According to PBE+D3(BJ), an isolated sheet of PtSe2 (platinum(IV) selenide) has a CBM depth below vacuum of 4.32 eV.